First-principles data

When Nb<sub>2</sub>Te<sub>3</sub> (C2/m) is calculated with r²SCAN+rVV10, the Nb 4d PDOS at E<sub>F</sub> (states/eV/Nb atom) is 0.68, the Te 5s PDOS at E<sub>F</sub> (states/eV/Te atom) is 0.011 and the Te 5p PDOS at E<sub>F</sub> (states/eV/Te atom) is 0.20.
When La<sub>4</sub>ZnAl<sub>3</sub> (R-3m) is calculated with r²SCAN, the ⟨q<sub>Bader</sub>⟩(La) is 1.11 e, the ⟨q<sub>Bader</sub>⟩(Zn) is -0.93 e and the ⟨q<sub>Bader</sub>⟩(Al) is -1.17 e.
When PuMgBe<sub>2</sub>H<sub>8</sub> (P-3) is calculated with r²SCAN, the worst-axis resistivity scaling figure of merit ρ<sub>0</sub> × λ is 817 ×10⁻¹⁶ Ω m² and the spin polarisation of the current is 100 %.
When Sc<sub>6</sub>CoIn<sub>2</sub> (P-62m) is calculated with r²SCAN, the worst-axis resistivity scaling figure of merit ρ<sub>0</sub> × λ is 57.3 ×10⁻¹⁶ Ω m² and the spin polarisation of the current is 11 %.
When SrCa2RhO6 (P21/c) is calculated with HSE, the theoretical band gap is 1.53 eV.
We ran r²SCAN on GeO<sub>2</sub> (C2) and found that its electron effective mass along a direction 11° from [10−1] is 0.46 m₀ and its electron effective mass perpendicular to that direction is 0.51 m₀.
We ran r²SCAN on Rh2Pd2Pt3 (C2/m) and found that its second-order elastic constant C<sub>11</sub> is 327 GPa, its second-order elastic constant C<sub>12</sub> is 187 GPa, its second-order elastic constant C<sub>13</sub> is 144 GPa, its second-order elastic constant C<sub>22</sub> is 306 GPa, its second-order elastic constant C<sub>23</sub> is 193 GPa and its second-order elastic constant C<sub>33</sub> is 330 GPa.
When Li3CuB3O7 (P-1, triclinic) is calculated with r²SCAN, the distance to the convex hull is 30 meV atom⁻¹, the E<sub>coh</sub> per atom is 5.64 eV atom⁻¹ and the mass density is 2.81 g/cm^3.